Cu3Au-type TiIr3, W incorporated on the Ti sublattice, 1-in-8 replacement by r2SCAN+SOC -> substitution energy 1.25 eV
Hf3Zr2Se10 (C2/m) by MACE-MPA-0+D3(BJ) (machine-learned potential) -> mean atomic volume 24.1 A^3/atom
Y5InTe4(100) surface (I4/m), 9.6 Å thick layer by HSE -> work function φ 3.03 eV
Hf4GaSnN2(11-20) surface (P-6m2), 6.4 Å thick layer by GGA-PBEsol -> γ_surf 1.90 J m⁻²
Sr8PtBi5 (I-4), neutral Pt-on-Bi antisite defect (site 1 of 2), relative to the pure elements, supercell of 28 atoms by r2SCAN+SOC (remark: doubtful: it includes the strain energy of another functional's geometry) -> E_f 1.11 eV
ZrPtSi(10-10) surface (P63mc), 14.6 Å thick layer by GGA-PBEsol -> work function φ 4.83 eV
Ba2UCoO6 (Fm-3m), W incorporated on the U sublattice, 1-in-4 replacement by HSEsol -> net magnetic moment of the simulation cell (spin only) 12 μ_B, maximum spin magnetic moment on a single atom 2.640 μ_B
CsCaI3 (R-3c) by PET-OMat-S (machine-learned potential) -> E_form -1.73 eV/atom
Hg2SeTe (I-42d) by Stillinger-Weber (force field) -> mean atomic volume 30.8 A^3/atom
InAlGa3Sb5 (Cm) by GW (G0W0@r2SCAN) -> strong-absorption onset (α = 10 μm⁻¹) 2.098 eV, power reflection coefficient at 589 nm 39.80 %, real refractive index (589 nm) 4.362, real refractive index (193 nm) 0.994, optical constant k at λ = 193 nm 2.582
Zr5RuFe4(110) surface (P4/mmm), 8.9 Å thick layer by MS0 (remark: doubtful: it includes the strain energy of another functional's geometry) -> γ_surf 2.22 J m⁻²
CsRb4Br5(110) surface (I4/mmm), 13.9 Å thick layer by GGA-PBEsol -> electron affinity 1.56 eV
BaCd2 (Imma), La substituting for Ba, 1 in 8 by HSE -> electronic DOS in a window of about ±0.4 eV centered on the Fermi energy 0.690 states/eV per atom
Ni4In2Sn5Bi (P-42m) by BEEF-vdW (remark: doubtful: it includes the strain energy of another functional's geometry) -> Ni2InSn3–Ni2InBi3 mixing energy (P42/mcm endmembers as reference) 14.97 meV/atom
Ni6AgS8 (R-3), neutral S interstitial, 30-atom cell by SOGGA -> electronic DOS in a window of about ±0.4 eV centered on the Fermi energy 0.574 states/eV per atom
ZrAuCu (I4mm) by GGA-PBEsol -> lowest ω_opt(Γ) (< 0 if imaginary) 123.6 1/cm